Computed values

compound; symmetry; case; method; remark; result
Cd3Pb3S2Se4; P4mm, #99; +1.6% (110) biaxial strain, out-of-plane dimension fixed; r²SCAN; doubtful: the result may have an error that comes from the set-up or the analysis; d_max from Pb to its first coordination shell 3.432 Å
PbSnSi2Ge4; Fmm2, #42; -3% isotropic strain within the (001) plane; GGA-PBEsol; -; "d_max from Pb to its first coordination shell 2.646 Å; lattice strain perpendicular to the (001) planes 2.590 %"
PbGe3Si2N8; Pm, #6; under uniaxial strain of -2.4% in the [010] direction; GGA-PBE; -; "d_max from Pb to its first coordination shell 2.173 Å; avg. transverse strain εT 0.414 %"
Ag2PbO2; C2/c; -1.5% biaxial strain in the (001) plane; GGA-PBE; -; "d_max from Pb to its first coordination shell 2.485 Å; lattice strain perpendicular to the (001) planes 1.439 %"
Pb4SSe2Te; Pmm2, #25; P = 1.5 GPa; GGA-PBEsol; -; "d_max from Pb to its first coordination shell 3.190 Å; volume strain εV -2.977 %"
PbGeSSe; Pmc21, #26; -1.5% isotropic strain within the (010) plane; GGA-PBEsol; -; "d_max from Pb to its first coordination shell 3.551 Å; lattice strain perpendicular to the (010) planes 1.757 %"
PbCrO4; Cmmm, #65; +1% isotropic strain within the (001) plane; GGA-PBEsol; -; "d_max from Pb to its first coordination shell 2.234 Å; lattice strain perpendicular to the (001) planes -0.723 %"
PbSbS2Br; C2/m, #12; under uniaxial strain of +2% in the [100] direction; GGA-PBEsol; -; "d_max from Pb to its first coordination shell 2.979 Å; avg. transverse strain εT -0.588 %"
Zr2PbSrO6; Pmm2, #25; -; GGA-PBE; -; d_max from Pb to its first coordination shell 2.543 Å
PZT 50/50; Pmm2, #25; -; GGA-PBEsol; -; d_max from Pb to its first coordination shell 2.905 Å
orthorhombic cesium lead bromide; -; under uniaxial strain of -1% in the [100] direction; r²SCAN; -; "d_max from Pb to its first coordination shell 3.240 Å; avg. transverse strain εT 0.327 %"
AuCuCd2Pb2; F222; -3% uniaxial strain along [001]; GGA-PBE; -; d_max from Pb to its first coordination shell 3.894 Å
PbZrO3; Amm2; +1% uniaxial strain along [010]; r²SCAN; -; "d_max from Pb to its first coordination shell 2.655 Å; avg. transverse strain εT -0.316 %"
PbSi2; C2/m, #12; +0.8% isotropic strain within the (001) plane; GGA-PBE; -; "d_max from Pb to its first coordination shell 3.001 Å; lattice strain perpendicular to the (001) planes -0.571 %"
PbRbI2Br; Pmmm, #47; P = 6 GPa; r²SCAN; -; "d_max from Pb to its first coordination shell 3.102 Å; volume strain εV -20.47 %"
Pb3Mg2S4Se; Imm2, #44; +3% isotropic strain within the (001) plane; GGA-PBEsol; -; "d_max from Pb to its first coordination shell 3.144 Å; lattice strain perpendicular to the (001) planes -1.947 %"